a Hf2Zn(100) slab (No. 139) (6.4-Å-thick slab) was studied in PET-OMat-S (machine-learned potential), where its E_surf equals 1.83 J m-2.

Within HSE06, a ScAgGa(10-10) slab (No. 189) (6.4-Å-thick slab) (remark: doubtful: it includes the strain energy of another functional's geometry) is found to have an E_surf of 1.46 J m-2.

a HfIrCuAl(110) slab (No. 216) (8.8-Å-thick slab) was studied in PBEsol, where its E_surf equals 1.87 J m-2.

The (100) surface of LaAg5Zn7 (C2) (13.7 Å film) was studied in PBEsol, where its E_surf equals 1.17 J m-2.

The (100) surface of BaCuSn (P4/nmm) (7.0 Å film) was studied in LDA (remark: doubtful: it includes the strain energy of another functional's geometry), where its E_surf equals 0.90 J m-2.

a MoCu4(110) slab (No. 139) (5.4-Å-thick slab) was studied in HSE06 (remark: doubtful: it includes the strain energy of another functional's geometry), where its E_surf equals 2.01 J m-2.

a Ba4InO(001) slab (No. 88) (13.5-Å-thick slab) was studied in SevenNet-0 (machine-learned potential), where its E_surf equals 0.12 J m-2.

Within r2SCAN, a SrNiIn4(110) slab (No. 63) (4.3-Å-thick slab) is found to have an E_surf of 0.83 J m-2.

an IrCo3Ni(11-20) slab (No. 160) (3.8-Å-thick slab) was studied in BEEF-vdW (remark: doubtful: it includes the strain energy of another functional's geometry), where its E_surf equals 2.39 J m-2.

Within EAM (force field), an Ag4Al(110) slab (No. 87) (9.0-Å-thick slab) is found to have an E_surf of 1.13 J m-2.

a PdNiAu2Sn6(010) slab (No. 14) (9.6-Å-thick slab) was studied in r2SCAN, where its E_surf equals 0.66 J m-2.

Within r2SCAN+D4, an orthorhombic silver indium sulfide(100) slab (7.0-Å-thick slab) is found to have an E_surf of 0.51 J m-2.

a CsKPdH4(100) slab (No. 119) (12.1-Å-thick slab) was studied in HSE06, where its E_surf equals 0.13 J m-2.

a BaHfAu2Ga2(11-20) slab (No. 187) (4.4-Å-thick slab) was studied in PBEsol, where its E_surf equals 1.22 J m-2.

a Zr2Pd2Au(001) slab (No. 63) (4.9-Å-thick slab) was studied in r2SCAN+D3(BJ)-ATM+SOC (remark: doubtful: it includes the strain energy of another functional's geometry), where its E_surf equals 1.69 J m-2.

Within MACE-MPA-0 (machine-learned potential), a BaZn2AlGe(100) slab (No. 107) (11.1-Å-thick slab) is found to have an E_surf of 0.68 J m-2.

a Pd3Cu(0001) slab (No. 194) (6.7-Å-thick slab) was studied in PET-MAD-S 1.6 (machine-learned potential), where its E_surf equals 1.56 J m-2.

a Cs3BAs2(110) slab (No. 15) (6.7-Å-thick slab) was studied in PET-MAD-S 1.6 (machine-learned potential), where its E_surf equals 0.20 J m-2.

Within HSE06, a LaRuSi2(010) slab (No. 11) (4.1-Å-thick slab) (remark: doubtful: it includes the strain energy of another functional's geometry) is found to have an E_surf of 1.41 J m-2.

a Zr3Ti2Ag(110) slab (No. 123) (8.7-Å-thick slab) was studied in PET-OMat-S (machine-learned potential), where its E_surf equals 1.38 J m-2.

a Ni8Al(001) slab (No. 139) (3.5-Å-thick slab) was studied in LDA (remark: doubtful: it includes the strain energy of another functional's geometry), where its E_surf equals 3.15 J m-2.

a Ti3AuAl2(100) slab (No. 65) (3.9-Å-thick slab) was studied in HSE06 (remark: doubtful: it includes the strain energy of another functional's geometry), where its E_surf equals 1.93 J m-2.

Within PBEsol, the (010) surface of lithium azide (LiN3) (C2/m) (9.9 Å film) is found to have an E_surf of 0.20 J m-2.

Within PBEsol, a RaBe2P2(100) slab (No. 139) (7.5-Å-thick slab) is found to have an E_surf of 0.80 J m-2.